Computed values

| Formula | Symmetry | Case | Theory | Average DOS within approximately ±0.4 eV of the Fermi level [states/eV per atom] |
|---|---|---|---|---|
| Ni<sub>3</sub>PtSi<sub>4</sub> | P2<sub>1</sub>/m | zinc substituting for silicon (Zn<sub>Si</sub>) (next to 6 Ni and 2 Si), 1-in-16 replacement | r2SCAN+SOC | 0.254 |
| Co<sub>8</sub>RhTa<sub>3</sub> | P2/m | titanium substituting for tantalum (Ti<sub>Ta</sub>) (next to 10 Co and 2 Rh), 1-in-6 replacement | r2SCAN | 0.836 |